At the r2SCAN level, the In-Pb compound In4Pb (C2/m, No. 12) shows a volume of 27.4 Å³ per atom.